According to PBEsol, Sc2InAl3Mg3O12 in Cm has a mixing energy relative to InAlMgO4 and ScAlMgO4 in the R3m structure of 11.75 meV atom⁻¹.
At the LDA level, ScIn2Al3Mg3O12 in Cm (remark: doubtful: it includes the strain energy of another functional's geometry) shows a mixing energy relative to InAlMgO4 and ScAlMgO4 in the R3m structure of 13.41 meV atom⁻¹.